Computed values

According to GGA-PBEsol, ordered ScAl₀.₅In₀.₅Si₂O₇ [No. 5] has an atomic volume of 11 Å³ per atom.